Calculated properties

NaLiC2 (Imm2) by r2SCAN+D3(BJ) → electron effective mass 0.76 electron masses
MgHg3Zn4S8 (Pm), +2.25% uniaxial strain along [100] by PBEsol → electron effective mass 0.11 electron masses